Simulation summary

Mg-Pd-Bi compound Mg8Pd2Bi in C2/m; r²SCAN; zz component of the Pd electric-field-gradient tensor in its principal axis system: -2.40 ×10²¹ V/m²; (Vxx − Vyy)/Vzz at the Pd site: 0.07; Pd NQCC (absolute value): 38.3 MHz; highest Pd NQR frequency: 11.5 MHz; zz component of the Bi electric-field-gradient tensor in its principal axis system: -18.1 ×10²¹ V/m²; (Vxx − Vyy)/Vzz at the Bi site: 0.64
RbHSO4 in P21/c; r²SCAN; zz component of the Rb electric-field-gradient tensor in its principal axis system: 1.04 ×10²¹ V/m²; (Vxx − Vyy)/Vzz at the Rb site: 0.76; Rb NQCC (absolute value): 3.36 MHz; highest Rb NQR frequency: 1.84 MHz; zz component of the H electric-field-gradient tensor in its principal axis system: 2.52 ×10²¹ V/m²; (Vxx − Vyy)/Vzz at the H site: 0.15
FeGeIrO6 in P-31c; r2SCAN+U; zz component of the O electric-field-gradient tensor in its principal axis system: -8.55 ×10²¹ V/m²; (Vxx − Vyy)/Vzz at the O site: 0.27; O NQCC (absolute value): 5.29 MHz; highest O NQR frequency: 1.57 MHz
thallium yttrium selenide Tl9YSe6 in I4/m; r2SCAN+rVV10; zz component of the Y electric-field-gradient tensor in its principal axis system: -3.53 ×10²¹ V/m²; (Vxx − Vyy)/Vzz at the Y site: 0.00
Ti4NbIn5 in P4/mmm; r²SCAN; zz component of the Nb electric-field-gradient tensor in its principal axis system: 6.26 ×10²¹ V/m²; (Vxx − Vyy)/Vzz at the Nb site: 0.00; Nb NQCC (absolute value): 48.4 MHz; highest Nb NQR frequency: 8.07 MHz
C8H9NS in P21/c; r2SCAN+rVV10; zz component of the N electric-field-gradient tensor in its principal axis system: -5.28 ×10²¹ V/m²; (Vxx − Vyy)/Vzz at the N site: 0.31; N NQCC (absolute value): 2.61 MHz; highest N NQR frequency: 2.16 MHz; zz component of the S electric-field-gradient tensor in its principal axis system: 18.1 ×10²¹ V/m²; (Vxx − Vyy)/Vzz at the S site: 0.97
gold indium sulfide AuIn2S in R-3m; r²SCAN; zz component of the In electric-field-gradient tensor in its principal axis system: -1.89 ×10²¹ V/m²; (Vxx − Vyy)/Vzz at the In site: 0.00; In NQCC (absolute value): 35.3 MHz; highest In NQR frequency: 5.88 MHz; zz component of the S electric-field-gradient tensor in its principal axis system: 0.90 ×10²¹ V/m²; (Vxx − Vyy)/Vzz at the S site: 0.00
Cu2HfTeSeS in C2/m; r²SCAN; zz component of the Se electric-field-gradient tensor in its principal axis system: -12.7 ×10²¹ V/m²; (Vxx − Vyy)/Vzz at the Se site: 0.39; zz component of the S electric-field-gradient tensor in its principal axis system: 4.19 ×10²¹ V/m²; (Vxx − Vyy)/Vzz at the S site: 0.41; S NQCC (absolute value): 7.02 MHz; highest S NQR frequency: 3.61 MHz